DFT results

formula, system, method, remark, C_Q(¹⁷O) [MHz]
reduced-density amorphous InGaZnO4 (ρ = 4.75 g cm⁻³), "O atom (bonded to 2 In and 1 Ga; 3.57 Å from the defect) at an O vacancy (charge 0; the missing O was bonded to 1 In, 1 Ga and 1 Zn; nearest metals In at 1.7 Å, Ga at 1.7 Å, Zn at 2.4 Å, Ga at 3.0 Å and Zn at 3.7 Å)", HSE06 on r2SCAN geometries, such values missed their lab check; a learned potential made the glass, 6.18